DFT results

At the HSE06 hybrid DFT level, Na incorporated on the Mg sublattice neighboring H in an interstitial position in B1 MgO (charge -1, spin 1/2, about C3v symmetry, nucleus: Mg with 1 H at 1.86 Å and 6 O at 2.09 to 2.19 Å, 1.86 Å from the atom with the most spin, mean of 3 alike) (remark: this charge is never the stable one; the sign means little, as η is near 1) shows a CQ(²⁵Mg) of -1.61 MHz and an EFG asymmetry parameter η of 0.93.